Calculated properties

## 4H-SiC in P63mc, B on C's site next to interstitial O, 4H polytype, charge 0, spin 1/2, on the hexagonal site of C, about Cs symmetry, nucleus: C with 4 Si at 1.88 to 1.91 Å, 2.92 Å from the atom with the most spin
DD-PBE0 on HSE06 geometries results
remark: this charge is never the stable one
isotropic ¹³C hyperfine coupling constant: 86.9 MHz
dipolar part of the ¹³C hyperfine interaction, (A∥ − A_iso)/2: 9.84 MHz
Voronoi atomic spin population ρ: 0.110 electrons